- Ta₁₂RhAuSb₂ (Pmm2), +1.6% isotropic strain within the (001) plane: SevenNet-l3i5 (machine-learned potential) mean atomic volume 18.6 Å³/atom